formula  case  functional  Q_Bader(C), q = -2 [e]
t-zirconia  carbon interstitial  DFT-r2SCAN  -0.94